First-principles data

Crystal  Space group  Method  Result
Cd2BiTaO6  R-3  PBE  computed band gap 2.00 eV
ordered Cd₀.₅Hg₀.₅S  P3m1  PET-OMat-S (machine-learned potential)  Hill-averaged shear modulus G_H 16.40 GPa; Hill-averaged Young's modulus 44.47 GPa; C11 74.12 GPa; C12 43.40 GPa; C13 35.49 GPa; C33 85.22 GPa